Calculated properties

compound & case & theory & ⟨d(N–Mo)⟩ over 3 Mo neighbors of the defect N [Å] \\
\hline
2H-MoS2 & Cl_{S}–N_{S} center, 2H polytype, lattice parameters from experiment, C3v defect in the 0 charge state & HSE06 & 1.984 \\